At the HSE level, cubic perovskite RbMgF3 (Pm-3m) shows a calculated band gap of 9.60 eV.